Within r2SCAN+U, monoclinic Sr8Mn8O21 [P2/m] is found to have a calculated density of 5.41 g/cc and an energy relative to the most stable decomposition products of 17 meV/atom. Within r²SCAN, tetragonal PrOsGe [P4/nmm] is found to have a calculated density of 10.32 g/cc and a total density of states (TDOS) at E_F of 0.722 per eV per atom. YInF6 [R-3] was studied in r2SCAN+rVV10, where its calculated density equals 4.30 g/cc, its energy relative to the most stable decomposition products equals 82 meV/atom and its atomization energy per atom equals 5.15 eV/atom. tetragonal KLi3SiO4 [I41/a] was studied in r²SCAN, where its calculated density equals 2.58 g/cc, its energy relative to the most stable decomposition products equals 5 meV/atom and its atomization energy per atom equals 4.90 eV/atom. Within r²SCAN, tetragonal SrZnF4 [I41/a] is found to have a calculated density of 4.41 g/cc and an atomization energy per atom of 4.53 eV/atom. hexagonal Mo5N6 [P63/mcm] was studied in r²SCAN, where its calculated density equals 8.17 g/cc, its atomization energy per atom equals 5.77 eV/atom and its total density of states (TDOS) at E_F equals 0.08 per eV per atom. Within r²SCAN, LiBiZrF8 [I-4] is found to have a calculated density of 5.22 g/cc, an energy relative to the most stable decomposition products of 22 meV/atom and an atomization energy per atom of 4.84 eV/atom. K2ThH6 [P-62m] was studied in r²SCAN, where its calculated density equals 3.71 g/cc, its energy relative to the most stable decomposition products equals -6 meV/atom and its atomization energy per atom equals 2.84 eV/atom. rhombohedral Y3Te2Se2 [R-3m] was studied in optB86b-vdW, where its calculated density equals 5.39 g/cc, its energy relative to the most stable decomposition products equals 118 meV/atom and its total density of states (TDOS) at E_F equals 0.28 per eV per atom. Measurements on La2O3 (P-3m1) find a density of 6.58 g/cm³ and a cohesive energy of 7.0141 eV per atom (0 K). Within r²SCAN, hexagonal La2O3 [P-3m1] is found to have a calculated density of 6.59 g/cc, an energy relative to the most stable decomposition products of -448 meV/atom and an atomization energy per atom of 6.95 eV/atom. hexagonal CsYAu4 [P6/mmm] was studied in r²SCAN, where its calculated density equals 9.91 g/cc, its atomization energy per atom equals 3.68 eV/atom and its total density of states (TDOS) at E_F equals 0.26 per eV per atom. rhombohedral YThN2 [R-3m] was studied in GGA-PBE, where its calculated density equals 8.99 g/cc, its atomization energy per atom equals 6.86 eV/atom and its total density of states (TDOS) at E_F equals 0.29 per eV per atom. rhombohedral AcAgO2 [R-3m] was studied in r²SCAN, where its calculated density equals 7.18 g/cc and its atomization energy per atom equals 5.34 eV/atom. Eu2NF2 [P3m1] was studied in r²SCAN, where its calculated density equals 7.44 g/cc, its energy relative to the most stable decomposition products equals 119 meV/atom, its atomization energy per atom equals 4.97 eV/atom and its total density of states (TDOS) at E_F equals 1.34 per eV per atom. Within r²SCAN, tetragonal GdOSe [I4/mmm] is found to have a calculated density of 7.00 g/cc and an atomization energy per atom of 5.87 eV/atom. Within GGA-PBE, tetragonal Th3GeS2 [I4/mmm] is found to have a calculated density of 9.21 g/cc, an energy relative to the most stable decomposition products of 23 meV/atom, an atomization energy per atom of 6.27 eV/atom and a total density of states (TDOS) at E_F of 0.66 per eV per atom.